We ran r²SCAN on Sc₆RhGa₅ (Cmmm, #65) and found that its mean interband ε2 from 800 to 2500 nm is 39. We ran r²SCAN on Ca2PdCu4As3 (P-4m2) and found that its mean Bader basin volume (Ca) is 13.5 Å³, its mean Bader basin volume (Pd) is 19.8 Å³, its mean Bader basin volume (Cu) is 14.2 Å³ and its mean Bader basin volume (As) is 22.8 Å³. We ran r2SCAN+rVV10 on C₁₆H₁₄N₄S₂ (Pc, #7) and found that its electrons per atom (filled shells, S 3p) is 3.9 and its band centre from the valence band top (filled shells, S 3p) is -2.43 eV. When MnCoB3 (Cmcm) is calculated with r²SCAN, the quadrupole coupling size (Co) is 11.3 MHz and the highest NQR line (Co) is 2.22 MHz. We ran r²SCAN on Y5Au2 (C2/c) and found that its mean Bader basin volume (Y) is 22.1 Å³ and its mean Bader basin volume (Au) is 43.9 Å³. When Ce₃PuO₈ (R3̄m, #166) is calculated with r²SCAN, the electron mass (in the ab plane) is 9.3 m_e. We ran r²SCAN on SrPd₄Au₂ (I4/mmm, #139) and found that its shear modulus is 38.0 GPa, its Young's modulus is 103 GPa, its Poisson ratio is 0.36, its density is 11.7 g/cm³, its hydrostatic bulk modulus is 124 GPa and its universal anisotropy index is 0.55. We ran r²SCAN on minrecordite CaZn(CO₃)₂ and found that its mean Bader basin volume (Ca) is 11.9 Å³, its mean Bader basin volume (Zn) is 8.7 Å³, its mean Bader basin volume (C) is 3.1 Å³ and its mean Bader basin volume (O) is 13.4 Å³.